Calculated properties

[DFT-PBEsol] a (111) superlattice of perovskite SrTiO3 and LaScO3, 1 and 1 cation planes in turn, stress-free (remark: not checked against measurements): energy relative to 0.5 perovskite SrTiO3 + 0.5 perovskite LaScO3 = 14.2 meV per formula unit